Simulation summary

## Bi5AuCa6 (space group No. 65)
r2SCAN+rVV10 results
width of the photon-energy range with hyperbolic dispersion: 0.00 eV
mean imaginary part of the interband dielectric function from 800 to 2500 nm: 17

## AlMo14Nb (space group No. 65)
DFT-r2SCAN results
width of the photon-energy range with hyperbolic dispersion: 0.00 eV
mean imaginary part of the interband dielectric function from 800 to 2500 nm: 67

## Be4Cu3Co (space group No. 123)
DFT-r2SCAN results
width of the photon-energy range with hyperbolic dispersion: 0.00 eV
mean imaginary part of the interband dielectric function from 800 to 2500 nm: 41

## Ba3Pd4Al2 (space group C2/m)
DFT-r2SCAN results
width of the photon-energy range with hyperbolic dispersion: 0.00 eV
mean imaginary part of the interband dielectric function from 800 to 2500 nm: 34

## Ni2SmSi2 (space group No. 139)
DFT-r2SCAN results
width of the photon-energy range with hyperbolic dispersion: 0.00 eV
mean imaginary part of the interband dielectric function from 800 to 2500 nm: 26

## GaAu2Mg4 (space group No. 166)
DFT-r2SCAN results
width of the photon-energy range with hyperbolic dispersion: 0.00 eV
mean imaginary part of the interband dielectric function from 800 to 2500 nm: 53

## Ni2AuZn4 (space group I4/mmm)
DFT-r2SCAN results
width of the photon-energy range with hyperbolic dispersion: 0.00 eV
mean imaginary part of the interband dielectric function from 800 to 2500 nm: 33

## Ca3Pd2Ga9 (space group Immm)
DFT-r2SCAN results
width of the photon-energy range with hyperbolic dispersion: 0.00 eV
mean imaginary part of the interband dielectric function from 800 to 2500 nm: 33

## ordered RhIn0.75Al0.25 (space group No. 123)
DFT-r2SCAN results
width of the photon-energy range with hyperbolic dispersion: 0.00 eV
mean imaginary part of the interband dielectric function from 800 to 2500 nm: 25

## AgPt2Sr5 (space group No. 140)
DFT-r2SCAN results
width of the photon-energy range with hyperbolic dispersion: 0.00 eV
mean imaginary part of the interband dielectric function from 800 to 2500 nm: 28

## Ca2RhCu3Ge4 (space group P-4m2)
DFT-r2SCAN results
width of the photon-energy range with hyperbolic dispersion: 0.00 eV
mean imaginary part of the interband dielectric function from 800 to 2500 nm: 36

## Ba2In5Ge3 (space group P-4m2)
DFT-r2SCAN results
width of the photon-energy range with hyperbolic dispersion: 0.06 eV
mean imaginary part of the interband dielectric function from 800 to 2500 nm: 37

## Ti5VPd4 (space group P4/mmm)
DFT-r2SCAN results
width of the photon-energy range with hyperbolic dispersion: 0.00 eV
mean imaginary part of the interband dielectric function from 800 to 2500 nm: 51

## Zn4Ag4Mg3 (space group No. 139)
DFT-r2SCAN results
width of the photon-energy range with hyperbolic dispersion: 0.00 eV
mean imaginary part of the interband dielectric function from 800 to 2500 nm: 27

## La2RhAl (space group Amm2)
DFT-r2SCAN results
width of the photon-energy range with hyperbolic dispersion: 0.00 eV
mean imaginary part of the interband dielectric function from 800 to 2500 nm: 51

## AlAg6Mg (space group No. 187)
DFT-r2SCAN results
width of the photon-energy range with hyperbolic dispersion: 0.00 eV
mean imaginary part of the interband dielectric function from 800 to 2500 nm: 38